DFT results

trigonal CoFeNi (11-20) surface [P3m1, trigonal], 10.0 Å thick / EAM (force field) / γ<sub>surf</sub> 1.74 J/m²
antifluorite sodium selenide (110) surface, 14.5 Å thick / MS2 (remark: doubtful: it includes the strain energy of another functional's geometry) / γ<sub>surf</sub> 0.36 J/m²
tetragonal ordered W<sub>0.5</sub>Mo<sub>0.5</sub>Si<sub>2</sub> (001) surface [I4<sub>1</sub>/amd, tetragonal], 15.6 Å thick / PBEsol / γ<sub>surf</sub> 2.71 J/m²
rhombohedral Ba<sub>2</sub>ClP (11-20) surface [R-3m, rhombohedral], 6.9 Å thick / MACE-MPA-0 (machine-learned potential) / γ<sub>surf</sub> 0.60 J/m²